compound & space group & system & functional & remark & result \\
\hline
SrPdP6 & C2/m & - & PET-OMat-S (machine-learned potential) & without LO-TO splitting & maximum zone-center phonon frequency (no LO-TO splitting) 463 1/cm \\
Sn4CdTe5 & P-6m2 & - & HSE06 & doubtful: it includes the strain energy of another functional's geometry & E_f -0.2 eV/atom \\
In₄Al₃P₅Bi₂ & R3m, #160 & on the lattice of In4Ga3P5Bi2 & r2SCAN & - & density of states within about 0.4 eV of the Fermi energy 0.296 states/eV per atom \\
ordered Cd₀.₂₅Mg₀.₇₅O & R3̄m, #166 & - & SevenNet-l3i5 (machine-learned potential) & - & polycrystalline shear modulus in the Voigt-Reuss-Hill approximation 77.79 GPa; VRH-averaged elastic modulus E 198.3 GPa; elastic constant C11 255.4 GPa; elastic constant C12 91.26 GPa; elastic constant C13 84.42 GPa; elastic constant C33 287.9 GPa \\
CuBSSe & Cc, #9 & +1.6% biaxial strain in the (100) plane, other dimensions held & PBEsol & - & strong-absorption edge at α = 10 × 10⁴ cm⁻¹ 2.572 eV; reflectivity at 589 nm 32.48 %; 589 nm refractive index 3.650; imaginary refractive index (589 nm) 0.042; 193 nm refractive index 2.616; imaginary refractive index (193 nm) 1.857 \\
Sc₂VAsO₈ & Amm2, #38 & - & rSCAN & - & median optical excitation energy 7.787 eV \\
NbRhNi2 & P4/mmm & - & r2SCAN+rVV10 & - & density of states within about 0.2 eV of the Fermi energy 0.422 states/eV per atom; avg. Fermi velocity vF 2.557 10⁵ m/s \\
CS2 & R-3c & - & DD-RSH-CAM & - & calculated E_gap 5.2 eV \\
yttrium niobium oxide (Y₃NbO₇) & Cmcm, #63 & - & GW (G0W0@r2SCAN) & - & calculated E_gap 4.8 eV \\
MnGeBr₄ & C2/m, #12 & - & rVV10 & - & lowest zone-center optical phonon frequency (negative if imaginary) 57.75 1/cm \\
Ba₂CdSeO₆ & Fm3̄m, #225 & - & r2SCAN & - & volumetric mass density 6.808 g/cm^3; average nearest-neighbor distance 2.084 Å; unit-cell parameter a 8.185 Å; ⟨dNN⟩ (Cd site, 6-fold coordination) 2.269 Å \\
lanthanum chromium carbide (LaCrC₂) & Amm2, #38 & at 2 GPa & rSCAN & - & calculated E_gap 0.0 eV \\
PbMgSSe & R3̄m, #166 & - & SevenNet-0 (machine-learned potential) & - & cell volume per atom 24 Å^3/atom \\
TiMo₃ intermetallic & R3̄m, #166 & - & rVV10 & - & density of states within about 0.2 eV of the Fermi energy 0.824 states/eV per atom; avg. Fermi velocity vF 5.199 10⁵ m/s \\
MgCdSi₂As₄ & I4̄, #82 & - & PBEsol & - & cell volume per atom 24 Å^3/atom \\
Co₂Ni₃Al₃ intermetallic & Amm2, #38 & at 2.5 GPa & BEEF-vdW & - & density of states within about 0.2 eV of the Fermi energy 0.682 states/eV per atom; near-EF spin polarization -52.15 %; max. atomic spin moment ms 0.948 μ_B \\
Co₆SiSb & P4/mmm, #123 & -0.75% uniaxial strain along [001] & PBEsol & - & density of states within about 0.2 eV of the Fermi energy 1.423 states/eV per atom; near-EF spin polarization -32.82 %; max. atomic spin moment ms 0.620 μ_B; magnetocrystalline anisotropy K per atom (K > 0 for an easy axis) 0.017 meV/atom; volumetric magnetocrystalline anisotropy Kmc (positive for easy axis, negative for easy plane) 0.250 MJ/m³; μ_orb of the most magnetic element 0.014 μ_B \\
Fe3Co2 & C2/c & - & r2SCAN & - & volumetric mass density 9.590 g/cm^3; average nearest-neighbor distance 2.375 Å; unit-cell parameter a 8.103 Å; b-axis lattice constant 4.212 Å; c-axis lattice parameter 6.200 Å; lattice parameter β (conventional cell) 110.9 degrees \\
TiMo₅Al₂ intermetallic & P4̄m2, #115 & - & SevenNet-l3i5 (machine-learned potential) & - & bulk modulus 226 GPa \\
Ag3Zn6Ga2BO12 & I222 & +1.5% biaxial strain in the (010) plane & SOGGA11 & - & E_strain 1.333 meV/atom; mean in-plane stress (negative in compression) 1.265 GPa \\
Ag₂SnSbSe₄ & P2/m, #10 & -3.6% biaxial strain in the (001) plane & r2SCAN & - & cell volume per atom 23 Å^3/atom \\
GeSi7C2 & Imm2 & +2.25% shear strain between [010] and [001] & HSE12s & - & density of states within about 0.2 eV of the Fermi energy 0.043 states/eV per atom; E_strain 2.833 meV/atom; shear stress 2.586 GPa \\
CsRbK₂Ca₄As₄ & I4mm, #107 & - & PBEsol & - & E_f -0.8 eV/atom \\
Al₃Ga₄N₄P₃ & Imm2, #44 & - & PBEsol & - & cell volume per atom 15 Å^3/atom \\
sodium gold zirconium telluride (NaAu₃ZrTe₄) & P4̄2m, #111 & - & r2SCAN & - & cell volume per atom 31 Å^3/atom \\
TlHO & P1̄, #2 & - & rev-vdW-DF2 & - & calculated E_gap 0.0 eV \\
VReSe₂Te₂ & P6̄m2, #187 & on the lattice of MoReSe2Te2 & LDA & - & density of states within about 0.2 eV of the Fermi energy 0.723 states/eV per atom; near-EF spin polarization -15.19 %; max. atomic spin moment ms 0.670 μ_B \\
cadmium mercury zinc telluride (CdHgZn₂Te₄) & Pm, #6 & +1.2% biaxial strain in the (001) plane & r2SCAN & - & hole conductivity effective mass (directional harmonic mean) 0.193 m_e; E_strain 2.165 meV/atom; mean in-plane stress (negative in compression) 0.947 GPa \\
tantalum tungsten tin sulfide (TaWSn₂S₈) & P3m1, #156 & on the lattice of TaWV2S8 & rVV10 & - & calculated E_gap 0.0 eV \\
CaCdPH & R-3m & on the lattice of CaZnPH & HSE06 & - & calculated E_gap 1.0 eV \\
VNi2Ga & P4/mmm & - & r2SCAN & - & elastic constant C13 179.4 GPa; elastic constant C33 239.7 GPa; elastic constant C44 127.2 GPa; Hill-averaged Poisson ratio 0.335; aggregate compressional wave velocity VP 5.939 km s⁻¹; transverse wave speed cT in a polycrystalline solid 2.956 km s⁻¹ \\
MAX-phase Zr₂InN & - & -0.5% uniaxial strain along [0001] & r2SCAN+SOC & - & cell volume per atom 17 Å^3/atom \\